Calculated properties

methylated amorphous SiO2 (a model of SiOCH), with 2.8 Si-CH3 and 1.4 OH per nm², (1-ethyl-1,4-cyclohexadiene)(ethylbenzene)ruthenium adsorbed on a full inhibitor layer of acetic acid (bound by AcOH + OH* → C2H3O2* + H2O; 0.7 per nm²), 1.45 nm² cell by transition-state theory on r2SCAN+rVV10 (remark: not checked against measurements; crowded by its periodic images; one patch of a glass that a learned potential made; the slab may have a lower form; with estimated vibrations) -> Arrhenius activation energy of molecular desorption at 250 °C 0.67 eV, log10(A_des / s⁻¹) for molecular desorption at 250 °C 19.1, log10 of the molecular desorption rate constant in s⁻¹ at 150 °C 11.0, log10 of the molecular desorption rate constant in s⁻¹ at 250 °C 12.6